formula; space group; system; theory; remark; result
Ba2CuO3; Immm; (100) surface, 7.5 Å film; MS-PBEl; doubtful: it includes the strain energy of another functional's geometry; specific surface energy 0.82 J m⁻²
monoclinic SnGe₃Si₂N₈; C2/m, #12; neutral silicon-on-germanium antisite (6-fold site), 28-atom cell; PBEsol; -; "calculated maximum bandgap in the neighbourhood of the Fermi energy 1.707 eV; calculated occupied-unoccupied gap 1.707 eV"